First-principles data

| crystal | space group | method | remark | alloy formation enthalpy from the I4/mcm parent compounds SrSnO3 and BaSnO3 [meV/atom] |
|---|---|---|---|---|
| Ba3SrSn4O12 | P-42m, tetragonal | r2SCAN meta-GGA | doubtful: it includes the strain energy of another functional's geometry | 10.23 |
| BaSr3Sn4O12 | P-42m, tetragonal | DFT (PBE) | doubtful: the cell and its end members may not have kept one structure | 5.347 |